Calculated properties

wurtzite GaN [P63mc], In on Ga's site next to Zn on Ga's site, charge 0, spin 1/2, about Cs symmetry, nucleus: Ga with 4 N at 1.93 to 1.96 Å, 1.95 Å from the atom with the most spin, mean of 2 alike | PBEsol on HSE06 geometries | quadrupole coupling eQVzz/h of ⁶⁹Ga: 9.14 MHz | net spin on the atom (in its Voronoi cell): 0.001 electrons
monoclinic Ga2O3, aluminum-calcium pair (AlGa–CaGa), charge +1, spin 1, on the Ga site with 6 O at a mean 2.00 Å and the Ga site with 6 O at a mean 2.00 Å, about C1 symmetry, nucleus: Ga with 4 O at 1.80 to 1.92 Å, 3.86 Å from the atom with the most spin | HSE06 hybrid DFT | quadrupole coupling eQVzz/h of ⁶⁹Ga: 37.8 MHz | field-gradient asymmetry η: 0.36 | net spin on the atom (in its Voronoi cell): -0.005 electrons | net s spin on the atom (in its PAW sphere): -0.004 electrons | net p spin on the atom (in its PAW sphere): -0.009 electrons | net d spin on the atom (in its PAW sphere): 0.005 electrons